DFT results

- In8SnO8 in Fm-3m: r²SCAN volume 17.7 Å³/atom
- rhombohedral lanthanum titanium oxide (La$_{4}$Ti$_{3}$O$_{12}$) in R$\bar{3}$: r²SCAN net moment 0.00 μB/atom
- SrZn2Sb2 in I4/mmm, (105) surface: r2SCAN+rVV10 work function 3.46 eV
- (0001) trigonal Ni$_{3}$W$_{4}$S$_{8}$Br$_{6}$ surface in P312: r2SCAN+rVV10 surface energy 0.13 J/m2
- BaPbSn2O6 in R3: r2SCAN+rVV10 volume 13.8 Å³/atom
- tetragonal TaRu intermetallic in P4/mmm: r2SCAN, from the Fermi surface mean plasma frequency 6.92 eV
- tetragonal LaY$_{2}$Si$_{6}$N$_{11}$ in P4bm: an optimally tuned hybrid with spin-orbit coupling calculated band gap 4.91 eV
- tetragonal sodium lithium beryllium fluoride (Na$_{2}$LiBe$_{2}$F$_{7}$) in P$\bar{4}$2$_{1}$m: r²SCAN electronic permittivity 1.78, lowest optical vibration 34 cm⁻¹, highest vibration at Γ, with the longitudinal shift 1026 cm⁻¹, polar coupling factor 1/ε∞ − 1/ε0 0.405